Computed values

TiPt9Pd2 (space group P4/mmm, #123), neutral Pt vacancy (V_Pt) (site 1 of 4), 24-atom simulation cell | PBEsol+DMFT | largest screened d-shell local moment in the paramagnetic phase 0.062 Bohr magnetons | largest instantaneous d-shell magnetic moment 1.526 Bohr magnetons
RhSn2 (space group I4/mcm, #140) | PBEsol+DMFT | largest screened d-shell local moment in the paramagnetic phase 0.051 Bohr magnetons | largest instantaneous d-shell magnetic moment 1.154 Bohr magnetons
CaLaCo4 (space group F-43m), neutral Co-on-Ca antisite, 24-atom cell | PBEsol+DMFT | largest screened d-shell local moment in the paramagnetic phase 1.716 Bohr magnetons | largest instantaneous d-shell magnetic moment 1.894 Bohr magnetons
VMoP2 (space group P-3m1, #164), neutral vanadium vacancy (Vac_V), 36-atom simulation cell | PBEsol+DMFT | largest screened d-shell local moment in the paramagnetic phase 0.208 Bohr magnetons | largest instantaneous d-shell magnetic moment 1.855 Bohr magnetons
Ru2IrO6 (space group P-3m1, #164), (0001)-oriented surface, 8.2 Å thick | PBEsol+DMFT | largest screened d-shell local moment in the paramagnetic phase 0.244 Bohr magnetons | largest instantaneous d-shell magnetic moment 1.355 Bohr magnetons | quasiparticle mass renormalisation 1.258
AlTiTaO6 (space group P42nm, #102), (100)-oriented surface, 6.9 Å thick | PBEsol+DMFT | largest screened d-shell local moment in the paramagnetic phase 0.000 Bohr magnetons | largest instantaneous d-shell magnetic moment 1.187 Bohr magnetons
Sc2V3O8 (space group C2/m), F substituting for O (next to 1 Sc and 2 V), 1 in 16 | PBEsol+DMFT | largest screened d-shell local moment in the paramagnetic phase 1.890 Bohr magnetons | largest instantaneous d-shell magnetic moment 2.142 Bohr magnetons
HfTi2N2 (space group Immm, #71) | PBEsol+DMFT | largest screened d-shell local moment in the paramagnetic phase 0.084 Bohr magnetons | largest instantaneous d-shell magnetic moment 1.505 Bohr magnetons | quasiparticle mass renormalisation 1.143